Computed values

Formula; Space group; System; Theory; Remark; Result
bare GaAs(111)A-(2×2); -; "reaction Zn(C2H5)2(g) → ZnC2H5* + C2H5* (dissociative adsorption; ZnC2H5 goes to the As atom and C2H5 to the Ga atom) at two bonded surface atoms (bare Ga and bare As), 1.66 nm² slab cell"; r²SCAN+rVV10; not checked against measurements; "adsorption energy prior to reaction, negative for binding -0.64 eV; reaction energy ΔE, separated reactants → product -2.00 eV"
aqueous conversion of [Fe(C5H8NO4)(OH)(H2O)3]⁺ (octahedral, sextet, ligand bound by 1 amine N and 1 carboxyl O, protonated at carboxyl O) to [Fe(C5H8NO4)(OH)(H2O)4]⁺ (octahedral, sextet, ligand bound by 1 carboxyl O, protonated at amine N); -; "balanced by liquid water; ligand, in any protonation state: L-glutamate"; PBE0-D3(BJ)/SMD//B3LYP-D4 with no outer waters; not checked against measurements; ΔG⦵ at 25 °C 10.2 kJ/mol
amorphous phase of In-Ga-Zn-O with 5:1:3 cation stoichiometry; -; "In atom (bonded to 6 O; 3.71 Å from the defect) at interstitial H (charge -1; as H on metal; nearest metals Zn at 1.7 Å, In at 1.9 Å, In at 2.7 Å, In at 3.3 Å and Ga at 3.3 Å)"; LAK on r²SCAN geometries; "such values missed their lab check, which had only other elements; a learned potential made the glass; usually not the lowest form at this charge"; ¹¹⁵In C_Q 60 MHz
α-cristobalite SiO2(101) with single silanols (one OH per surface Si) at 4.9 per nm²; -; "reaction O-Ga(NMe2)2* + H → O-Ga(NMe2)(NMeCH2)* + H2 (hydrogen abstraction by a radical; following O-H* + Ga(NMe2)3 → O-Ga(NMe2)2* + HNMe2; the grafted Ga is bonded to one O and one OH of the surface), 1.63 nm² slab cell"; transition-state theory on HSE06-D3(BJ)//r²SCAN+rVV10; not checked against measurements; "lg(r/s⁻¹) per free surface site, gas → TS, 1 Torr, 100 °C 5.0; lg(r/s⁻¹) per free surface site, gas → TS, 1 Torr, 200 °C 5.1; lg(r/s⁻¹) per free surface site, gas → TS, 1 Torr, 300 °C 5.1; lg(r/s⁻¹) per free surface site, gas → TS, 1 Torr, 400 °C 5.2"
gallium nitride (GaN); -; complex of a Ga-site vacancy and a Mn-for-Ga substitution, charge +1, spin 2, about C1 symmetry, nucleus: Ga with 4 N at 1.93 to 1.97 Å, 6.1 Å from the atom with the most spin; HSE06 hybrid DFT; "a state with opposed spins is lower; the ground state is unsure; the isotropic part lacks core polarization"; "⁶⁹Ga isotropic hyperfine coupling -23.4 MHz; ⁶⁹Ga anisotropic hyperfine parameter b (A∥ = a + 2b) 0.19 MHz"
amorphous AlF3; -; ligand transfer F* + AlH(CH3)2 → H* + AlF(CH3)2, which hands H to a top Al atom (originally bonded to 5 F), 1.39 nm² cell; ωB97M-V//r²SCAN+rVV10; "not checked against measurements; one site of one small amorphous model"; "pre-reaction adsorption energy, negative for a bound state -1.90 eV; ΔE_rxn (separated reactants → separated products) -0.18 eV; reaction energy before product desorption, relative to the separated reactants -1.44 eV; desorption energy of the volatile product 1.26 eV"
O-O-bond-conserving cleavage of the Si-N bond of Si(OH)2F-NHSiH3 by anionic HO2⁻ in water (cluster model of silicon nitride); -; extra explicit waters: 3, etchant: 1 M, mechanism: associative; DLPNO-CCSD(T)/CBS//B3LYP-D4 plus ωB97M-V/SMD solvation; "this method missed its lab check; the change with temperature is unreliable; ωB97M-V's Si-N barriers are far below those from measured etch rates"; decadic logarithm of the Eyring–Polanyi rate per bond in s⁻¹ at 80 °C with etchant at 1 mol dm⁻³ 6.6
aqueous cleavage of the Ge-Si bond of Ge(OH)-Si at a corner of a ten-atom cage cut from silicon and capped with H, as on a (111) face, with Si elsewhere (a cluster model of SiGe) by water; -; 3 additional explicit water molecules, pure water, direct pathway without an adduct; ωB97M-V/C-PCM//B3LYP-D4; "this method missed its lab check; the change with temperature is unreliable; ωB97M-V's barriers for Ge and SiGe are far above those from measured etch rates"; "log10 of the Eyring rate constant per bond (s⁻¹) in pure water at 80 °C -12.5; log10 of the Eyring rate constant per bond (s⁻¹) in pure water at 160 °C -9.3"
unsupported 8-cation-layer (101) slab cleaved from ferroelectric o-Hf0.5Zr0.5O2 (Pca21); -; polar axis: c, ordering: alternate Hf and Zr planes, adsorbate loading per face: 3 HF per 37 Å²; r²SCAN+rVV10; "not checked against measurements; it may have no barrier to the lower form; only metastable"; "mean bond length of F bound to 1 cation (at the polarization's negative face) 1.97 Å; mean Bader charge of F bound to 1 cation (at the polarization's negative face) -0.73 e; average metal–fluorine bond distance for F bonded to 2 cations at the negatively poled surface 2.17 angstrom; ⟨q_Bader⟩ of F bound to 2 cations at the P− face -0.78 e; average metal–oxygen bond distance for O bonded to 3 cations at the negatively poled surface 2.09 angstrom; ⟨q_Bader⟩ of O bound to 3 cations at the P− face -1.30 e"
Cu(P(CH3)3)(acac) adsorbed on Al-terminated θ-CuAl2(001) precovered with 2.7 CH3CH(CH2)CH3 per nm²; -; 1.83 nm² cell, acac: acetylacetonate; rev-vdW-DF2; "the surface itself rearranges; a bond is so stretched that an adsorbate may be little more than its pieces; the layer rearranges into a higher form than its reference, and a lower one may exist; an adsorbed state may be short-lived; it may split as it lands; the search may have missed a lower arrangement of the layer"; "shortest interfacial Cu–Al bond, adsorbate Cu to surface Al 2.43 angstrom; shortest interfacial O–Al bond, adsorbate O to surface Al 1.83 angstrom; shortest interfacial C–Al bond, adsorbate C to surface Al 2.09 angstrom; longest C–C bond in the adsorbed species 1.52 angstrom; largest C-O bond length inside the adsorbate 1.52 angstrom; internal Cu-P bond length of the adsorbate 2.26 angstrom"
gaseous IrOCl4; -; name: tetrachlorooxoiridium; G0W0@ωB97X-D3(BJ)//ωB97X-D3(BJ); not checked against measurements; "ionisation energy of occupied level 19, counted from the highest, degenerate levels grouped 24.8 eV; ionisation energy of occupied level 20, counted from the highest, degenerate levels grouped 26.4 eV; ionisation energy of occupied level 21, counted from the highest, degenerate levels grouped 30.8 eV; ionisation energy of occupied level 22, counted from the highest, degenerate levels grouped 31.9 eV"
the reaction Rh(CH3C(O)CHC(CH2)O)(acac)* → Rh(acac)* + CH3C(O)CHC(CH2)O* on Rh(100); -; acac: acetylacetonate; harmonic transition-state theory on rev-vdW-DF2; "this method missed its lab check on barriers; DFT didn't follow the whole path"; "log10 k_fwd (s⁻¹) at 200 °C 0.6; log10 k_fwd (s⁻¹) at 300 °C 2.9; log10 k_fwd (s⁻¹) at 400 °C 4.5; lg(k_rev/s⁻¹) at 300 °C, site-normalised, unit coverages 0.5"
a single Y adatom on Ir(100); -; -; RPBE; the same calculation in r2SCAN+rVV10 missed its lab check on metal adatoms; adatom binding energy relative to the free atom (negative = bound) -6.743 eV
amorphous phase of In-Ga-Zn-O with 1:1:2 cation stoichiometry; -; "O atom (bonded to 2 In and 2 Zn; 3.16 Å from the defect) at interstitial H (charge -1; as H on metal; nearest metals Zn at 1.6 Å, In at 1.9 Å, Ga at 2.5 Å, Ga at 3.0 Å and Ga at 3.4 Å)"; r2SCAN meta-GGA; "not checked against measurements; a learned potential made the glass; usually not the lowest form at this charge; includes a lasting rearrangement of the glass; without the cell's charged background, about 0.2 eV higher per unit of positive charge; with the core hole its sign may differ"; "initial-state O 1s core-level binding energy shift relative to the O average in the defect-free film 0.01 eV; initial-state O 1s core-level binding energy shift relative to the same atom in the defect-free structure 0.10 eV"
non-crystalline In-Ga oxide of metal composition In:Ga = 2:1; -; "Ga atom (neighbours O at 1.80, 1.84, 1.86 and 1.94 Å; nearest metal In at 3.11 Å; 3.66 Å from the defect) at an O vacancy (charge +2; the missing O was bonded to 4 In; nearest metals In at 1.8 Å, In at 2.3 Å, In at 2.5 Å, In at 2.8 Å and Ga at 3.5 Å)"; LAK on r²SCAN geometries; "such values missed their lab check; a learned potential made the glass; includes a lasting rearrangement of the glass"; "C_Q (e²qQ/h) of ⁷¹Ga -20.1 MHz; electric-field-gradient (EFG) asymmetry η 0.83"
hexagonal La2O3; P-3m1; N on O's site next to Si on La's site, charge 0, on the O site with 4 La at 2.37 to 2.45 Å, atom: Si with 3 O at 1.68 to 1.71 Å, 1 N at 1.71 Å and 1 La at 3.19 Å, part of the defect; r2SCAN meta-GGA; -; QTAIM atomic charge of Si in the ground state 3.08 e
molybdenum (Mo); Im-3m; substitutional Cl atom, 108 atoms in the defect-free supercell; r2SCAN meta-GGA; -; "net Bader charge of chlorine -0.79 e; shortest chlorine-molybdenum distance 2.52 angstrom; Cl off-site displacement 0.40 angstrom; coordination number of Cl 5; relaxation volume ΔV_rel 1.0 Å^3; minimum eigenvalue of the force-dipole tensor 1.4 eV"
rutile (titanium dioxide); -; Pd-for-Ti substitution, μ_tot(q = 0) = 0 μB, μ_tot(q = -1) = 1 μB; DD-r²SCAN; "depends on the cell's size; the host also self-traps holes; such values missed their lab check"; emission FWHM at 0 K for hole capture in charge state -1 0.57 eV
product complex of the gas-phase abstraction MoH2(EtCp)2 + OH → MoH(EtCp)2 + H2O; -; multiplicity: doublet; ωB97X-D3(BJ); -; "entropy relative to the separated reactants at 298 K and 1 bar -122.6 J/(mol K); sum of Hirshfeld charges on the atoms of the first reactant 0.19 e; net spin population on the first reactant fragment 1.00"
Ge dangling bond (backed by two O and one Ge) with P in place of the Ge near the interface of GeO2 on Ge(001) (model 2); -; at a depth of 1.2 Å in amorphous GeO2 from interface 1; TASK; "one site in one model; shallow levels aren't counted"; equilibrium charge state for any Fermi level position in the Ge gap 0.00 e
aluminum nitride (AlN); -; Au-for-Al substitution, charge +1, spin 3/2, about C3v symmetry, nucleus: Au with 4 N at 2.11 to 2.12 Å, part of the defect and with the most spin; DD-PBE0 on HSE06 geometries; "transition-metal guests' couplings missed their lab check; the orbital term is left out, and may be large"; "isotropic hyperfine parameter a for ¹⁹⁷Au -132 MHz; dipolar part T of the ¹⁹⁷Au hyperfine coupling (A∥ = a_iso + 2T) -0.41 MHz"
tetragonal strontium titanate; I4/mcm; complex of a H interstitial and a Mg-for-Ti substitution, charge 0, spin 1/2, about C1 symmetry, nucleus: O with 1 Ti at 2.02 Å, 1 Mg at 2.05 Å and 3 Sr at 2.77 to 2.81 Å, with the most spin; DD-PBE0 on HSE06 geometries; "this charge is never the stable one; some of the distortion may be the host's own"; "¹⁷O isotropic hyperfine coupling constant -31.9 MHz; electron–nuclear dipolar coupling constant T for ¹⁷O (A∥ = A_iso + 2T) -103 MHz; eQV_zz/h at the ¹⁷O nucleus -12.5 MHz; atomic spin population (Voronoi partitioning) 0.688 electrons"
non-crystalline Ga-Zn oxide of metal composition Ga:Zn = 1:1; -; "Ga atom (neighbours O at 1.82, 1.87 and 1.92 Å; H at 1.54 Å; nearest metal Zn at 2.96 Å; 1.54 Å from the defect) at an O vacancy holding one H (charge -1; as H on metal; the missing O was bonded to 2 Ga and 1 Zn; nearest metals Zn at 1.7 Å, Ga at 1.7 Å, Ga at 2.1 Å, Zn at 3.4 Å and Ga at 3.5 Å)"; LAK on r²SCAN geometries; "such values missed their lab check; a learned potential made the glass; metals trap two of the electrons"; "C_Q (e²qQ/h) of ⁷¹Ga -30.0 MHz; electric-field-gradient (EFG) asymmetry η 0.28"
amorphous In-Ga-Zn oxide (In:Ga:Zn = 2:2:1); -; "O atom (of a hydroxyl; neighbours Zn at 1.99 Å (which has 4 O), In at 2.15 Å (6 O); H at 0.986 Å; 0.99 Å from the defect) at interstitial H (charge +1; as a hydroxyl; nearest metals Zn at 2.3 Å, Zn at 2.5 Å, In at 2.7 Å, Ga at 2.9 Å and Ga at 3.0 Å)"; r²SCAN with half a core hole; "such values missed their lab check; a learned potential made the glass; includes a lasting rearrangement of the glass"; "O K-edge XAS onset shift vs. the same atom in the defect-free structure 1.39 eV; defect-induced shift of the same atom's O K-edge absorption centroid 1.49 eV"